First-principles data

Calculations on rock-salt YBi (space group Fm-3m) with r2SCAN meta-GGA yield an isotropic shear modulus μ (Hill approximation) of 36.38 GPa, a Young's modulus (Voigt–Reuss–Hill average) of 90.32 GPa, an elastic stiffness constant C11 of 138.0 GPa, an elastic stiffness constant C12 of 18.30 GPa, an elastic stiffness constant C44 of 25.77 GPa and a ν (Hill average) of 0.241.
Calculations on PdAu2Zn6 (space group C2/m) with PET-MAD-S 1.6 (machine-learned potential) yield an isotropic shear modulus μ (Hill approximation) of 24.34 GPa, a Young's modulus (Voigt–Reuss–Hill average) of 67.50 GPa, a ν (Hill average) of 0.387, a longitudinal wave speed c_L in a polycrystal of 3.441 km s⁻¹, a transverse wave speed c_T in a polycrystalline solid of 1.478 km s⁻¹ and a θ_D^el of 202.6 K.
With PET-MAD-S 1.6+D3(BJ) (machine-learned potential), we obtain for FrAgSnCl2F4 (space group C2) an isotropic shear modulus μ (Hill approximation) of 4.79 GPa, a Young's modulus (Voigt–Reuss–Hill average) of 13.44 GPa, a highest phonon frequency at q = 0 for the cell used in the calculation of 529.8 1/cm, a ΔE_mix vs. P312 FrAgSnF6 and P312 FrAgSnCl6 of -17.29 meV/atom, a ν (Hill average) of 0.404 and a longitudinal wave speed c_L in a polycrystal of 2.587 km s⁻¹.
With PET-MAD-S 1.6 (machine-learned potential), we obtain for ordered CuSn0.75Si0.25P2 (space group C2) an isotropic shear modulus μ (Hill approximation) of 22.08 GPa, a Young's modulus (Voigt–Reuss–Hill average) of 60.59 GPa, a highest phonon frequency at q = 0 for the cell used in the calculation of 413.6 1/cm, a ν (Hill average) of 0.372, a longitudinal wave speed c_L in a polycrystal of 4.869 km s⁻¹ and a transverse wave speed c_T in a polycrystalline solid of 2.200 km s⁻¹.
Calculations on Cu4Al2InGaO8 (space group C2/m) with SevenNet-l3i5 (machine-learned potential) yield an isotropic shear modulus μ (Hill approximation) of 58.07 GPa, a Young's modulus (Voigt–Reuss–Hill average) of 154.9 GPa, a highest phonon frequency at q = 0 for the cell used in the calculation of 713.4 1/cm, a ΔE_mix vs. P2/m Cu2AlGaO4 and P2/m Cu2AlInO4 of 14.04 meV/atom, a ν (Hill average) of 0.334 and a longitudinal wave speed c_L in a polycrystal of 6.439 km s⁻¹.
With PET-OMat-S (machine-learned potential), we obtain for CoNi3Cu3 (space group Imm2) an isotropic shear modulus μ (Hill approximation) of 73.21 GPa, a Young's modulus (Voigt–Reuss–Hill average) of 192.8 GPa, a ν (Hill average) of 0.317, a longitudinal wave speed c_L in a polycrystal of 5.497 km s⁻¹, a transverse wave speed c_T in a polycrystalline solid of 2.847 km s⁻¹ and a θ_D^el of 424.3 K.
Calculations on TaMo3C2N2 (space group P-6m2) with PET-OMAD-S (machine-learned potential) yield an isotropic shear modulus μ (Hill approximation) of 212.8 GPa, a Young's modulus (Voigt–Reuss–Hill average) of 525.6 GPa, an elastic stiffness constant C11 of 563.5 GPa, an elastic stiffness constant C12 of 187.6 GPa, an elastic stiffness constant C13 of 186.6 GPa and an elastic stiffness constant C33 of 751.9 GPa.
Calculations on Ga2Al3BSb5As (space group Cm) with MACE-MPA-0 (machine-learned potential) yield an isotropic shear modulus μ (Hill approximation) of 24.81 GPa, a Young's modulus (Voigt–Reuss–Hill average) of 64.69 GPa, a highest phonon frequency at q = 0 for the cell used in the calculation of 423.2 1/cm, a ΔE_mix vs. Cm Ga2Al3BAs6 and Cm Ga2Al3BSb6 of 13.24 meV/atom, a ν (Hill average) of 0.304 and a Vickers hardness H_V from an empirical formula of 3.746 GPa.
Calculations on Fe6PdPt3Ni4 (space group P1) with MACE-MPA-0 (machine-learned potential) yield an isotropic shear modulus μ (Hill approximation) of 69.45 GPa, a Young's modulus (Voigt–Reuss–Hill average) of 185.1 GPa, a highest phonon frequency at q = 0 for the cell used in the calculation of 240.3 1/cm, a ΔE_mix vs. C2/m Fe3Pt2Ni2 and C2/m Fe3Pd2Ni2 of -0.235 meV/atom, a ν (Hill average) of 0.333 and a longitudinal wave speed c_L in a polycrystal of 4.901 km s⁻¹.
Calculations on CaScBi2 (space group R-3m) with SevenNet-l3i5 (machine-learned potential) yield an isotropic shear modulus μ (Hill approximation) of 10.51 GPa, a Young's modulus (Voigt–Reuss–Hill average) of 28.86 GPa, an elastic stiffness constant C11 of 49.32 GPa, an elastic stiffness constant C12 of 26.43 GPa, an elastic stiffness constant C13 of 35.64 GPa and an elastic stiffness constant C33 of 52.90 GPa.
Calculations on Cu2SiS3 (space group Imm2) with GGA-PBEsol yield an isotropic shear modulus μ (Hill approximation) of 37.37 GPa, a Young's modulus (Voigt–Reuss–Hill average) of 99.00 GPa, a ν (Hill average) of 0.325, a longitudinal wave speed c_L in a polycrystal of 5.943 km s⁻¹ and a transverse wave speed c_T in a polycrystalline solid of 3.029 km s⁻¹.
Calculations on ZrTaCoSi2 (space group I-4m2) with PET-OMat-S (machine-learned potential) yield an isotropic shear modulus μ (Hill approximation) of 54.24 GPa, a Young's modulus (Voigt–Reuss–Hill average) of 146.6 GPa, an elastic stiffness constant C11 of 219.2 GPa, an elastic stiffness constant C12 of 144.9 GPa, an elastic stiffness constant C13 of 113.1 GPa and an elastic stiffness constant C33 of 300.8 GPa.
Calculations on ordered BaZn0.75Cd0.25OS (space group Cm) with SevenNet-0+D3(BJ) (machine-learned potential) yield an isotropic shear modulus μ (Hill approximation) of 20.77 GPa, a Young's modulus (Voigt–Reuss–Hill average) of 55.62 GPa, a highest phonon frequency at q = 0 for the cell used in the calculation of 535.3 1/cm, a ΔE_mix vs. P63mc BaCdOS and P63mc BaZnOS of 1.139 meV/atom, a ν (Hill average) of 0.339 and a longitudinal wave speed c_L in a polycrystal of 4.168 km s⁻¹.
Calculations on Ca2Pt3Cu (space group R-3m) with SevenNet-0 (machine-learned potential) yield an isotropic shear modulus μ (Hill approximation) of 33.80 GPa, a Young's modulus (Voigt–Reuss–Hill average) of 92.78 GPa, an elastic stiffness constant C11 of 194.7 GPa, an elastic stiffness constant C12 of 110.1 GPa, an elastic stiffness constant C13 of 82.59 GPa and an elastic stiffness constant C33 of 163.9 GPa.
With MACE-MPA-0 (machine-learned potential), we obtain for Y3Mn2Ge7 (space group Cmmm) an isotropic shear modulus μ (Hill approximation) of 41.89 GPa, a Young's modulus (Voigt–Reuss–Hill average) of 108.6 GPa and a ν (Hill average) of 0.297.
Calculations on TiTa5Pt2 (space group P-4m2) with PET-OMat-S (machine-learned potential) yield an isotropic shear modulus μ (Hill approximation) of 84.71 GPa, a Young's modulus (Voigt–Reuss–Hill average) of 222.6 GPa, an elastic stiffness constant C11 of 388.6 GPa, an elastic stiffness constant C12 of 105.4 GPa, an elastic stiffness constant C13 of 113.3 GPa and an elastic stiffness constant C33 of 352.6 GPa.
Calculations on Ta4ReMo2Ir (space group Pmmm) with PET-OMAD-S (machine-learned potential) yield an isotropic shear modulus μ (Hill approximation) of 105.0 GPa, a Young's modulus (Voigt–Reuss–Hill average) of 276.3 GPa, a highest phonon frequency at q = 0 for the cell used in the calculation of 231.3 1/cm, a ν (Hill average) of 0.315, a longitudinal wave speed c_L in a polycrystal of 4.829 km s⁻¹ and a transverse wave speed c_T in a polycrystalline solid of 2.508 km s⁻¹.
Calculations on Ba2CrO3F (space group P4/nmm) with PET-OMat-S (machine-learned potential) yield an isotropic shear modulus μ (Hill approximation) of 37.89 GPa, a Young's modulus (Voigt–Reuss–Hill average) of 98.90 GPa, an elastic stiffness constant C11 of 175.6 GPa, an elastic stiffness constant C12 of 60.80 GPa, an elastic stiffness constant C13 of 50.19 GPa and an elastic stiffness constant C33 of 110.1 GPa.
Calculations on Sr6SeTe5 (space group C2/m) with MACE-MPA-0 (machine-learned potential) yield an isotropic shear modulus μ (Hill approximation) of 21.85 GPa, a Young's modulus (Voigt–Reuss–Hill average) of 54.20 GPa, a ν (Hill average) of 0.240, a longitudinal wave speed c_L in a polycrystal of 3.697 km s⁻¹, a transverse wave speed c_T in a polycrystalline solid of 2.162 km s⁻¹ and a θ_D^el of 214.6 K.
Calculations on LaYAgZn (space group F-43m) with MACE-MPA-0 (machine-learned potential) yield an isotropic shear modulus μ (Hill approximation) of 20.48 GPa, a Young's modulus (Voigt–Reuss–Hill average) of 54.24 GPa, an elastic stiffness constant C11 of 70.13 GPa, an elastic stiffness constant C12 of 42.01 GPa, an elastic stiffness constant C44 of 26.36 GPa and a ν (Hill average) of 0.324.
With rigid-ion Morse (force field), we obtain for Sr2Zn3O5 (space group Immm) an isotropic shear modulus μ (Hill approximation) of 57.80 GPa, a Young's modulus (Voigt–Reuss–Hill average) of 148.1 GPa, a ν (Hill average) of 0.281, a longitudinal wave speed c_L in a polycrystal of 5.690 km s⁻¹, a transverse wave speed c_T in a polycrystalline solid of 3.140 km s⁻¹ and a θ_D^el of 445.5 K.
With PET-OMat-S (machine-learned potential), we obtain for LaZrPd2 (space group P4/mmm) an isotropic shear modulus μ (Hill approximation) of 20.13 GPa, a Young's modulus (Voigt–Reuss–Hill average) of 56.00 GPa, an elastic stiffness constant C11 of 113.2 GPa, an elastic stiffness constant C12 of 77.62 GPa, an elastic stiffness constant C13 of 67.01 GPa and an elastic stiffness constant C33 of 122.7 GPa.
With PET-OMAD-S (machine-learned potential), we obtain for CuAgZnSiSe2Te2 (space group C2) an isotropic shear modulus μ (Hill approximation) of 20.33 GPa, a Young's modulus (Voigt–Reuss–Hill average) of 54.55 GPa, a highest phonon frequency at q = 0 for the cell used in the calculation of 358.6 1/cm, a ΔE_mix vs. Fmm2 Cu2ZnSiSe2Te2 and Fmm2 Ag2ZnSiSe2Te2 of 4.178 meV/atom, a ν (Hill average) of 0.341 and a longitudinal wave speed c_L in a polycrystal of 3.856 km s⁻¹.
With MACE-MPA-0 (machine-learned potential), we obtain for Ru3Rh2Co7 (space group P3m1) an isotropic shear modulus μ (Hill approximation) of 115.8 GPa, a Young's modulus (Voigt–Reuss–Hill average) of 296.5 GPa, an elastic stiffness constant C11 of 408.7 GPa, an elastic stiffness constant C12 of 155.7 GPa, an elastic stiffness constant C13 of 121.3 GPa and an elastic stiffness constant C33 of 408.3 GPa.